Simulation summary

formula	symmetry	theory	remark	energy of formation [eV/atom]	measured
Ga5Sb3Te3	No. 25	PBEsol	-	-0.2	-
AlPd2Pt	No. 69	HSE06	-	-0.8	-
WMo2Nb3B6	No. 5	MS0	-	-0.6	-
CsTaOCl4	C2	r2SCAN+D3(BJ)-ATM	-	-2.2	-
PbSi9	No. 44	HSE06	doubtful: it includes the strain energy of another functional's geometry	0.1	-
LiAg2NbSe4	P-42m	LDA	-	-0.6	-
ZnSrBaSeO6	No. 216	PBEsol	-	-1.9	-
BiCuMgK3O6	No. 5	LDA	doubtful: it includes the strain energy of another functional's geometry	-1.5	-
Sc2Al2AsS3	Imm2	SCAN+rVV10	-	-1.2	-
Ni3Mo2NbTi6	No. 65	r2SCAN+rVV10	-	-0.2	-
BaAsF	No. 63	r2SCAN+SOC	-	-2.6	-
NbHfSc2Ge2	No. 115	r2SCAN	-	-0.7	-
RhWV2	No. 123	BLYP	-	-0.2	-
ordered Mg0.25Cd0.25Hg0.5Te	No. 111	MACE-MPA-0 (machine-learned potential)	-	-0.4	-
AlB2-type CrB2	-	MACE-MPA-0 (machine-learned potential)	-	-0.4	formation enthalpy -129.8 kJ/mol (hexagonal)
ZnTe	P63mc	WC	doubtful: it includes the strain energy of another functional's geometry	-0.4	ZnTe (F-43m): formation enthalpy -30 kcal/mol (298 K)